Calculated properties

Compound  Symmetry  Case  Method  Remark  Result
cesium gadolinium oxide (Cs6Gd4O9)  P-3  -  r²SCAN  -  mean atomic volume 23.8 A^3/atom
10^20.36 cm⁻³ Zn-doped GaSb from growth at 700 °C and anion share 0.8  -  -  HSE (33% exact exchange) defect energies in mass action  in holes, at the solubility limit  log10 of the doping limit in cm⁻³ 20.53
ScCuSn  P63mc  (0001) surface  r²SCAN  -  γ_surf 1.55 J/m2
sodium lanthanum sulfide  I4_1/amd  -  r²SCAN  -  density 3.67 g/cm³; energy relative to competing phases -59 meV per atom; E_coh per atom 4.86 eV atom⁻¹
lanthanum tritelluride  Cmcm  -  vdW-DF3-opt2  -  mean atomic volume 31.9 A^3/atom
SnSi4O(AsO4)6  R-3  -  DD-r2SCANH with spin-orbit coupling  -  computed electronic band gap 7.80 eV
cesium rubidium iridium germanide (CsRbIrGe)  P3m1  -  r²SCAN  -  mean atomic volume 36.8 A^3/atom
HfSiAs  P4/nmm  -  r²SCAN  -  energy relative to competing phases 21 meV per atom; DOS at EF 0.30 per eV per atom
samarium scandate  R-3c  -  r²SCAN  -  heat of formation -3.76 eV atom⁻¹
Cs3ScICl5  P2_1/m  -  r2SCAN+rVV10  -  density 3.35 g/cm³; energy relative to competing phases 48 meV per atom; E_coh per atom 3.77 eV atom⁻¹
MgO: MgO with 2 B, 1 C and 2 O added, and 2 Mg removed, structure 73b293  -  -  r²SCAN  -  ΔE vs. initial structure -12.38 eV
fluorite-type LuH2  Fm-3m  -  PBE  -  total magnetic moment per atom 0.00 Bohr magnetons per atom
Pt5Si2  I4/mcm  -  r²SCAN  -  mean atomic volume 14.7 A^3/atom
Y2Os2Al  C2/c  -  r²SCAN  -  mean atomic volume 20.7 A^3/atom
Li2PtSi3  Cmcm  -  r²SCAN  -  total magnetic moment per atom 0.00 Bohr magnetons per atom
actinium ruthenium boride (AcRu2B2)  I4/mmm  -  r²SCAN  -  total magnetic moment per atom 0.00 Bohr magnetons per atom